With hybrid DFT (HSE06), we obtain for a neutral Pb vacancy in Sr4PbO5 (I4) (40-atom cell) an average outward breathing displacement of the defect's nearest neighbours of 0.869 angstrom and a maximum host-atom displacement Δr_max of 0.869 angstrom.
Calculations on a (101) slab of Ca₅Zn₄Ga (P4/mmm) (14.2 Å film) with DFT (r2SCAN) yield a D(E) averaged from about 0.2 eV below to about 0.2 eV above EF of 0.633 states/eV per atom.